First-principles data

When an O atom (bonded to 1 In and 2 Ga; 2.73 Å from the defect) at an O vacancy holding two H (charge +2; as one H on metal and a hydroxyl; the missing O was bonded to 2 In and 2 Zn; nearest metals In at 1.9 Å, In at 2.1 Å, Zn at 2.4 Å, Zn at 3.1 Å and Ga at 3.6 Å) in InGaZnO4 (amorphous, low density, 5.53 g/cm³) is calculated with r2SCAN meta-GGA (remark: such values missed their lab check; a learned potential made the glass), the electric quadrupole coupling constant C_Q of the O-17 nucleus is 5.74 MHz and the η (EFG) is 0.22.